Calculated properties

## CMoNTi (space group #174), in the unit cell of ZrMoCN
DFT-r2SCAN results
density of states N(E) averaged over approximately EF ± 0.4 eV: 0.451 states/eV per atom

## BaCoCuIr (space group #8)
r2SCAN+rVV10 results
density of states N(E) averaged over approximately EF ± 0.4 eV: 0.582 states/eV per atom
spin polarisation near the Fermi level: -13.31 %
maximum spin magnetic moment on a single atom: 1.835 Bohr magnetons

## Ba2GePb (space group #5)
r2SCAN+SOC results
density of states N(E) averaged over approximately EF ± 0.4 eV: 0.402 states/eV per atom

## BaNiOS (space group #63)
DFT-r2SCAN results
density of states N(E) averaged over approximately EF ± 0.4 eV: 0.619 states/eV per atom
G_VRH: 35.68 GPa
modulus of elasticity (Hill average): 91.46 GPa
highest Gamma-point phonon wavenumber of the calculated cell: 517.4 cm-1
ν (Hill average): 0.281
polycrystalline P-wave velocity: 4.623 km s⁻¹

## Ti3MoWAl (space group I4/mmm)
DFT (LDA) results
density of states N(E) averaged over approximately EF ± 0.4 eV: 1.032 states/eV per atom

## TaPdSi (space group Pnma)
MS1 results
density of states N(E) averaged over approximately EF ± 0.4 eV: 0.504 states/eV per atom

## AgNiSi6Sr2 (space group #38)
optB86b-vdW results
density of states N(E) averaged over approximately EF ± 0.4 eV: 0.317 states/eV per atom

## CuTi (space group #65)
SOGGA results
density of states N(E) averaged over approximately EF ± 0.4 eV: 1.033 states/eV per atom
highest Gamma-point phonon wavenumber of the calculated cell: 278.8 cm-1

## C2GeSi3 (space group #8)
DFT (LDA) results
density of states N(E) averaged over approximately EF ± 0.4 eV: 0.166 states/eV per atom

## Ba2Sr2ZnAu (space group P-4m2)
HISS results
density of states N(E) averaged over approximately EF ± 0.4 eV: 1.085 states/eV per atom
highest Gamma-point phonon wavenumber of the calculated cell: 103.3 cm-1
mixing enthalpy with respect to P4/mmm Sr4ZnAu and P4/mmm Ba4ZnAu: 2.436 meV atom⁻¹

## Ti6IrSb (space group Pm-3)
DFT-PBEsol results
density of states N(E) averaged over approximately EF ± 0.4 eV: 1.242 states/eV per atom
G_VRH: 47.64 GPa
modulus of elasticity (Hill average): 129.4 GPa
highest Gamma-point phonon wavenumber of the calculated cell: 318.2 cm-1
mixing enthalpy with respect to Pm-3n Ti3Ir and Pm-3n Ti3Sb: 3.176 meV atom⁻¹
ν (Hill average): 0.358

## ZrMoSi4C6 (space group Pmm2)
WC results
density of states N(E) averaged over approximately EF ± 0.4 eV: 0.201 states/eV per atom